DFT results

ferroelectric Pca2_1 Hf0.5Zr0.5O2(001) film sandwiched between Ta-terminated TaN(111) electrodes under short-circuit conditions, 8 cation planes thick, ordered alloy, rock-salt TaN strained to fit the film, abrupt single-domain model, polarization counted from cubic fluorite, with 1/2 H added for each outermost cation at its top interface / PBEsol with a finer k-mesh on r²SCAN+rVV10 geometries (remark: not checked against measurements; an electrode reconstructed) / energy per unit area for upward polarization relative to downward -0.19 J/m2
clean β-Mo2N (001) surface, ordered monolayer of the thiol C18H38S (R-SH → RS* + ½ H2, R = octadecyl), 3.69 molecules per nm², 2 per cell / rev-vdW-DF2 (remark: not checked against measurements; r2SCAN+rVV10's magnetism here may be an artefact; the uncoated surface has a lower, rebuilt form) / grafting energy per molecule from the vapour onto the ungrafted surface (favourable when negative) -3.60 eV / area-normalised energy of reaction between the uncoated substrate and the vapour (negative when exothermic) -13.3 eV/nm²
H_i near the a-La2O3/a-SiO2 interface, 4.0 Å into the amorphous La2O3 from interface 1, bonded to 1 O at charge +2, bonded to 2 La at charge -1, Fermi level at the VBM of amorphous La2O3, against H2 molecules / HISS (remark: one site in one model; not checked against measurements) / defect formation energy E_f for q = +1 -3.94 eV
pristine Rh(111), ordered monolayer of the phosphonic acid C12H27O3P (R-PO(OH)2 → RPO3* + H2, R = dodecyl), 4.6 molecules per nm², 2 per cell / rev-vdW-DF2 / number of gauche defects in the tails 0 per cell / number of adsorbate–surface bonds averaged over the molecules 3 per molecule / average adsorbate–substrate bond length d(O–Rh) 2.03 Å